First-principles data

* aluminium sulfide [I41md]: HSE06 volume per atom 24.1 A^3/atom
* Rb2Co2NiS4 [Fmmm], neutral V_Co, simulation box of 36 atoms: vdW-DF2 total spin magnetic moment of the cell 9.004 μ_B, largest local magnetic moment (spin contribution) 1.125 μ_B